Calculated properties

Crystal, System, Theory, Remark, Result
dissociation of adsorbed COOH into adsorbed CO2 and H on Ru(10-11), -, harmonic transition-state theory on optB88-vdW//rev-vdW-DF2, the same calculation in rev-vdW-DF2 missed its lab check on barriers, "log10 of the forward rate constant in s⁻¹ at 200 °C 6.4; log10 of the forward rate constant in s⁻¹ at 300 °C 7.7; log10 of the forward rate constant in s⁻¹ at 400 °C 8.6; log10 of the reverse rate constant in s⁻¹ at 300 °C, per site at unit coverages 4.3"
amorphous In-Ga-Zn oxide (In:Ga:Zn = 3:1:2), "O atom (bonded to 2 In and 1 Ga; 2.58 Å from the defect) at an O vacancy holding one H (charge -1; as H on metal; the missing O was bonded to 3 In; nearest metals In at 1.5 Å, In at 2.2 Å, Ga at 2.5 Å, In at 2.7 Å and In at 3.5 Å)", r2SCAN, "such values missed their lab check; a learned potential made the glass; it may ionize in a larger cell; metals trap two of the electrons, and in HSE06 such forms are almost never as stable as charge +1; includes a lasting rearrangement of the glass", ¹⁷O quadrupole coupling constant (C_Q) 6.20 MHz; quadrupolar asymmetry parameter η_Q 0.69
gaseous ZrCl3(OiPr), name: trichloro(isopropoxo)zirconium, ωB97M-V without VV10//ωB97X-D3(BJ), not checked against measurements, static electronic polarizability (α_xx + α_yy + α_zz)/3 18.6 Å^3
gas-phase reaction InEtCl2 → InEtCl + Cl, -, a collision-limit estimate on ωB97M-V//PBE0-D3(BJ), not checked against measurements, common logarithm of an upper bound on the high-pressure-limit rate constant in s⁻¹ at 200 °C -25.1; common logarithm of an upper bound on the high-pressure-limit rate constant in s⁻¹ at 300 °C -17.6; common logarithm of an upper bound on the high-pressure-limit rate constant in s⁻¹ at 400 °C -12.4
"clean, flat Si-terminated C49-HfSi2(010) surface", "cut with its top layer 2.10 Å above the next (Hf) layer, primitive surface cell", LAK + Boltzmann transport, the same calculation in r2SCAN missed its lab check on pure metals, "non-specularity 1 − p of electron scattering (0 if specular) 0.049; surface-scattering contribution to the resistivity–thickness product per surface, thick-film limit, averaged over current directions 1.06 μΩ cm nm; (ρ − ρ_bulk)·d per surface of a thick film, current parallel to [001] 0.23 μΩ cm nm; (ρ − ρ_bulk)·d per surface of a thick film, current parallel to [100] 1.88 μΩ cm nm; drift-momentum loss fraction 1 − p on electron scattering, as calculated before relaxation (specular = 0) 0.038; fully diffuse value of one surface's contribution to (ρ − ρ_0)d in a thick film 21.63 μΩ cm nm"
OH-terminated amorphous Al2O3 (7.2 OH nm⁻²), "reaction O-H* + MoO2Cl2 → O-MoO2Cl* + HCl at a full inhibitor layer of benzenethiol (bound by PhSH + OH* → C6H5S* + H2O; 2.7 per nm²), less one molecule per cell,, 1.11 nm² cell", optB88-vdW//r²SCAN+rVV10, not checked against measurements; one patch of a glass that a learned potential made; the slab has a lower form, saddle-point energy relative to the isolated reactants 0.01 eV; energy barrier with respect to the adsorbed state 1.45 eV; ΔE_r for forming the adsorbed products from the non-interacting reactants -0.32 eV; overall energy change of reaction from isolated reactants to isolated products -0.10 eV
one Xe atom on free-standing monolayer h-BN with a ten-atom hole (two fused rings) whose 8 rim atoms each carry one H, "the relaxed defect's two sides differ, and one is called the upper", r²SCAN+rVV10, -, ΔE_ZPE from the free gas to the transition state for permeation 0.010 eV
aqueous equilibrium [Ce(H2O)8]³⁺ + HPO4²⁻ ⇌ [Ce(HPO4)(H2O)8]⁺, "ligand, in any protonation state: phosphate", PBE0-D3(BJ)/SMD//B3LYP-D4 with 12 explicit outer waters, the same calculation in ωB97M-V/SMD missed its lab check; the method's mean absolute error on like measurements is 2.2 log units, base-10 logarithm of the binding constant K at 25 °C 4.2
a-In–Ga–Zn–O with cation ratio In:Ga:Zn = 10:1:1, "In atom (bonded to 6 O; 2.64 Å from the defect) at interstitial H (charge +1; as a hydroxyl; nearest metals Ga at 2.4 Å, In at 2.6 Å, In at 2.9 Å, In at 3.1 Å and In at 3.3 Å)", r2SCAN, "such values missed their lab check, which had only other elements; a learned potential made the glass; includes a lasting rearrangement of the glass", ¹¹⁵In NQCC (C_Q) -248 MHz; quadrupolar asymmetry parameter η_Q 0.85
amorphous In-Ga-Zn oxide (In:Ga:Zn = 3:1:1), "O atom (neighbours Ga at 1.83 Å (which has 4 O), Zn at 2.02 Å (4 O), In at 2.22 Å (5 O), In at 2.41 Å (6 O); 3.08 Å from the defect) at an O vacancy (charge +2; the missing O was bonded to 2 In, 1 Ga and 1 Zn; nearest metals Zn at 2.1 Å, In at 2.5 Å, In at 2.5 Å, Ga at 2.7 Å and In at 3.5 Å), 1 eV broadening, energy scale calibrated to ZnO's measured peak", r²SCAN with half a core hole, such values missed their lab check; a learned potential made the glass; includes a lasting rearrangement of the glass, oxygen K-edge photoabsorption onset (defined by σ reaching 0.25 Mb) 532.19 eV; normalized first moment of the O K-edge XAS spectrum over 528–548 eV 538.71 eV; O K-edge NEXAFS peak position (1st of 2) 536.6 eV; O K-edge absorption peak energy (2nd of 2 peaks) 541.5 eV
the aqueous cleavage of the Si-O bond of SiF3-OSi(OH)2F (a cluster model of SiO2) by H3PO4, "3 further explicit waters, etchant at 1 mol/L, associative path", r²SCAN-D4/SMD//B3LYP-D4, this method missed its lab check, "overall free-energy barrier ΔG‡ (25 °C, largest climb from the reactants or any earlier minimum) 37.8 kJ mol⁻¹; log10(k_Eyring/s⁻¹) per bond at 25 °C with 1 mol/L etchant 6.2"
hexagonal cadmium selenide, Ti_{Cd} center, r²SCAN+rVV10, -, Bader charge on Ti for defect charge state q = +2 1.73 e; Bader charge on Ti for defect charge state q = +1 1.61 e; Bader charge on Ti for defect charge state q = 0 1.36 e
the gas-phase ion-pair formation e⁻ + GaH2(OMe) → GaH(OMe)⁺ + H⁻ + e⁻, -, ωB97M-V//ωB97X-D3(BJ), not checked against measurements, thermochemical threshold E_th(0 K) 9.65 eV
CH3CH dissociation into CH3 and CH on the Si-terminated (011) surface of IrSi (lattice axes b < a < c), -, rev-vdW-DF2, this method missed its lab check, activation energy from the adsorbed reactant 1.93 eV
gas-phase dissociative ionization e⁻ + GeMe2Et → GeMeEt⁺ + CH3 + 2 e⁻, -, CCSD(T)//ωB97X-D3(BJ), not checked against measurements, thermochemical threshold E_th(0 K) 9.88 eV
"methylated a-SiO2 representing SiOCH, with surface densities of 2.8 nm⁻² for Si-CH3 and 1.4 nm⁻² for OH", "reaction C5H9O2* + H* → tBuCOOH at a full inhibitor layer of pivalic acid (bound by tBuCOOH + OH* → C5H9O2* + H2O; 0.7 per nm²), 1.45 nm² cell", HSE06-D3(BJ)//r²SCAN+rVV10, r2SCAN+rVV10 missed its lab check on layers' densities and losses; a lower path may exist; one patch of a glass that a learned potential made; the products lie above the transition state; the saddle may be that of another motion; the slab may have a lower form, reaction barrier 0.94 eV
monoclinic (P21/c) HfO2 with Sr on 3.12% of the cation sites and compensating vacancies on 1.56% of the O sites, "clamped to the polar phase's (111) plane at +3% biaxial strain, in its own lowest orientation, one quasi-random Hf31SrO63 cell", r²SCAN+rVV10, not checked against measurements, relative energy with respect to the ferroelectric Pca2_1 film -43.4 meV per formula unit
GaAs (F-43m) with C on 3.7% of the Ga sites (8.1×10²⁰ cm⁻³), "periodic array of neutral dopants, at the undoped r2SCAN lattice, no spin-orbit coupling", LAK on r²SCAN geometries, not checked against measurements, E_V(doped) − E_V(undoped) with the host cores aligned -0.022 eV; unfolded weight at the valence band edge E_v 97 %; proportion of the VBM wavefunction residing on C 0.5 %
gaseous Ti(OEt), name: ethoxotitanium, PBE0-D3(BJ)//ωB97X-D3(BJ), "the doublet is spin-contaminated, so the true gap may differ much; a ground state's spin is unsure", doublet–quartet electronic energy gap (E_D − E_Q) 0.19 eV
"2×1-reconstructed Si0.5Ge0.5(100) surface, one F per dimer atom", "etch step (*Ge)2(*SiF)GeF + HF(g) → (*Ge)(*SiF)GeF2 + *GeH (HF breaking the Ge-Ge back bond), 1.22 nm² cell", r²SCAN+rVV10, this method missed its lab check on barriers; one random arrangement of the alloy, reaction barrier with respect to the adsorbed reactant 1.69 eV; ΔE_TS (relative to the separated reactants) 1.11 eV; reverse reaction barrier 1.09 eV
"a fault with a vector of about [0.56 -0.63 0.5], which began as the Al-rich antiphase boundary on (2 1 0) with displacement vector 1/2[1 -1 1] in CsCl-type NiAl", -, PBEsol + Landauer transport, the same calculation in r2SCAN missed its lab check on pure metals' clean boundaries; it slid to another displacement vector as it relaxed, "RA product 0.205 fΩ m²; average reflection probability R 17.3 %; area-normalised Landauer conductance, G/A 0.8443 ×10¹⁵ S/m²"
gas-phase dissociative electron attachment e⁻ + Zr(allyl)Cl3 → Zr(allyl)Cl2⁻ + Cl, -, B2GP-PLYP-D3(BJ)//ωB97X-D3(BJ), not checked against measurements, thermochemical threshold E_th(0 K) 3.10 eV
SrTiO3 glass, "reaction Ti-O + H2O → Ti-OH + H-O of one molecule with one Ti-O bond, at one 1.83 Å bond picked as typical, with the attacked Ti bonded to 5 O, and the leaving O to 2 Ti and 2 Sr at angles of 90°, 94° and 129° to the bond", r²SCAN on r²SCAN+rVV10 geometries, "barely checked against measurements; a learned potential made the glass; other bonds change too; probably about 0.2 eV too low, to judge by coupled cluster on molecules; the search is unsure in glasses with a metal; includes the molecule's move from another atom, where it may react more easily; the attacked bond doesn't fully break", energy barrier relative to the most stable pre-reaction complex at the bond 0.98 eV
parallel bilayer of GaS with its upper layer shifted 5/12 of the cell's long diagonal from AbbA AbbA stacking, "sites lettered from the bottom, anions in capitals, AbbA BccB is at 1/3", r²SCAN+rVV10, not checked against measurements, ΔE_stack w.r.t. AbbA BccB 7.46 meV per unit cell; vertical distance between the nearest atomic planes of adjacent layers 3.252 Å; potential step (top vacuum minus bottom vacuum) -6.0 mV